DFT results

When a 4-atom Al cluster on θ-TaN(0001) terminated by one monolayer of NH in the next N positions (most stable flat-lying geometry) is calculated with DFT (PBEsol) (remark: an idealized termination), the Bader net charge on the supported cluster (positive = electron-deficient) is 5.22 e and the cluster net spin magnetic moment from Hirshfeld analysis is 0.0 μ_B.